Simulation summary

## RuCl2(CO)3 adsorbed on Ru(0001) precovered with 13.2 Al per nm², 1.59 nm² cell
rev-vdW-DF2 results
remark: an adsorbed state may be short-lived; it may split as it lands; the search may have missed a lower arrangement of the layer
minimum bond length from adsorbed-species ruthenium to surface aluminum: 2.68 Å
minimum bond length from adsorbed-species carbon to surface aluminum: 2.09 Å
minimum bond length from adsorbed-species oxygen to surface aluminum: 1.85 Å
minimum bond length from adsorbed-species chlorine to surface aluminum: 2.23 Å
longest Ru–C bond in the adsorbed species: 1.94 Å
longest C–O bond in the adsorbed species: 1.31 Å

## Ru(CO)2 adsorbed on the Al-terminated RuAl(100) surface pre-covered by 16.7 O nm⁻², supercell area of 1.07 nm²
rev-vdW-DF2 results
remark: the surface itself rearranges; the layer rearranges into a lower form than its reference; the layer has a lower arrangement that the search missed
minimum bond length from adsorbed-species ruthenium to surface aluminum: 2.51 Å
minimum bond length from adsorbed-species carbon to surface aluminum: 2.47 Å
longest Ru–C bond in the adsorbed species: 1.90 Å
longest C–O bond in the adsorbed species: 1.16 Å